First-principles data

Compound & Case & Method & Shortest P–Cu interatomic distance [Å] & Q_Bader of solute P [e] & GB expansion along the plane normal, referenced to the clean GB [Å] \\
\hline
phosphorus impurity at a Σ13 (431)/[-111] symmetric tilt grain boundary in face-centered cubic copper & substituting for Cu, 1.02 solute atoms per nm² & DFT (r2SCAN) & 2.23 & -0.57 & 0.01 \\